DFT results

With HSE06 + one-dimensional multiphonon theory, we obtain for oxygen-site carbon in ferroelectric orthorhombic hafnia (O site with 4 Hf ligands, mean bond length 2.18 Å, net spin moment 0 μB when the charge is +6 and 1 μB when it is +5, metastable geometry at charge +6) (remark: it has rearranged away from the named sites; one charge is never the lowest (negative U); an unsure charge correction; a lower structure may be missing; the repulsion is overstated; such values missed their lab check badly, and real capture can be far faster) a direct multiphonon capture cross-section at 300 K (hole capture at charge +5) of 1.7e-22 cm², a direct multiphonon capture cross-section at 450 K (hole capture at charge +5) of 2e-21 cm², a direct multiphonon capture coefficient at 300 K (hole capture at charge +5) of 1.1e-15 cm³/s and an activation energy of the capture cross-section near 300 K (hole capture at charge +5) of 0.17 eV.

Calculations on silicon-site gold in zinc-blende silicon carbide (spin state with total moment 3 μB for defect charge 0 and 2 μB for defect charge -1) with HISS + one-dimensional multiphonon theory with HSE06 coupling (remark: the spin is unsure; from an extrapolated curve; such values missed their lab check badly, and real capture can be far faster) yield a direct multiphonon capture cross-section at 300 K (electron capture at charge 0) of 7.6e-17 cm².